TlDyTe2 (R-3m): theory against experiment

Density
- calculated, r2SCAN meta-GGA: 7.43 g/cm³
- calculated, r2SCAN+rVV10: 7.62 g/cm³
- experiment: 7.39 g/cm³ (α-NaFeO2 type, X-ray density)